Computed values

Compound & Case & Functional & Remark & Result \\
\hline
pristine Ru(0001) & reaction HfCp(NMe2)3 → C11H22HfN3* + H* (by C-H scission; HfCp(NMe2)3 = (cyclopentadienyl)tris(dimethylamido)hafnium) at a full inhibitor layer of (dimethylamino)dimethyl(octyl)silane (bound by SiMe2(nOct)(NMe2) → SiC12H28N* + ½ H2; 1.9 per nm²), less one molecule per cell,, 1.57 nm² periodic slab, gas held at 10 Pa & transition-state theory on optB88-vdW//r²SCAN+rVV10 & not checked against measurements; the reference layer relaxed to a lower form; with estimated vibrations & Arrhenius activation energy of the surface reaction starting from the adsorbed state at 250 °C 0.97 eV; log10 of the rate constant from the adsorbed state in s⁻¹ at 250 °C -0.9; log k$_{b}$ (base 10, backward reaction, s⁻¹) at 250 °C 6.9; log10 of the reactive sticking probability at 250 °C -6.9 \\
pristine Cu(111) & reaction Ru(EtCp)2 → C14H17Ru* + H* (by C-H scission; Ru(EtCp)2 = bis(ethylcyclopentadienyl)ruthenium) at a full inhibitor layer of p-toluidine (bound by toluidine → C7H8N* + ½ H2; 4.0 per nm²), less one molecule per cell,, 1.48 nm² periodic slab, gas held at 10 Pa & transition-state theory on optB88-vdW//r²SCAN+rVV10 & not checked against measurements; an unconfirmed saddle; the inhibitors move aside, over an unknown barrier; with estimated vibrations & Arrhenius activation energy of the surface reaction starting from the adsorbed state at 250 °C 0.92 eV; log10 of the rate constant from the adsorbed state in s⁻¹ at 250 °C 5.0; log k$_{b}$ (base 10, backward reaction, s⁻¹) at 250 °C 8.5; log10 of the reactive sticking probability at 250 °C -4.5 \\
Mo(110)-(2×1)-O (0.5 ML, threefold hollow sites) & reaction [C4H9S]* + MoO2Cl2 → Cl* + [C4H9S]MoO2Cl at a full inhibitor layer of butanethiol (bound by BuSH → C4H9S* + ½ H2; 5.0 per nm²), 1.82 nm² periodic slab, gas held at 10 Pa & transition-state theory on r²SCAN+rVV10 & not checked against measurements; from a constrained structure, not a true saddle; the top may be a constrained point on the way into the layer; with estimated vibrations & Arrhenius activation energy of the surface reaction starting from the adsorbed state at 400 °C 1.40 eV; log10 of the first-order pre-exponential factor for reaction of the adsorbed species in s⁻¹ at 400 °C 12.2; log10 of the rate constant from the adsorbed state in s⁻¹ at 400 °C 1.7; log k$_{b}$ (base 10, backward reaction, s⁻¹) at 400 °C 11.7; log10 of the reactive sticking probability at 400 °C -10.4 \\
amorphous HfO2 with 6.7 OH per nm² & reaction O-H* + Hf(NO3)4 → O-Hf(NO3)3* + HNO3 at a full inhibitor layer of acetic acid (bound by AcOH + OH* → C2H3O2* + H2O; 6.7 per nm²), less one molecule per cell,, 1.19 nm² cell, gas at 10 Pa & transition-state theory on rev-vdW-DF2//r²SCAN+rVV10 & not checked against measurements; a surface atom is drawn up, over an unknown barrier; from a constrained structure, not a true saddle; one patch of a glass that a learned potential made; with estimated vibrations & Arrhenius activation energy of the surface reaction starting from the adsorbed state at 250 °C 1.26 eV; log10 of the rate constant from the adsorbed state in s⁻¹ at 250 °C 0.9; log k$_{b}$ (base 10, backward reaction, s⁻¹) at 250 °C 8.9; log10 of the reactive sticking probability at 250 °C -7.4 \\